Computed values

formula, system, functional, remark, "cation interlayer distance d_1,2, counted from the positive polar face [Å]", "cation interlayer distance d_2,3, counted from the positive polar face [Å]", "cation interlayer distance d_3,4, counted from the positive polar face [Å]", "cation interlayer distance d_4,5, counted from the positive polar face [Å]", "cation interlayer distance d_5,6, counted from the positive polar face [Å]", "cation interlayer distance d_6,7, counted from the positive polar face [Å]"
unsupported (111) nanosheet comprising 10 cationic layers of orthorhombic Pca21-HfO2, "polarization along c, 1 OH⁻ adsorbed on the positive surface and 1 H⁺ on the negative surface per 45 Å² cell", r²SCAN+rVV10, not checked against measurements, 2.950, 2.933, 2.937, 2.938, 2.938, 2.939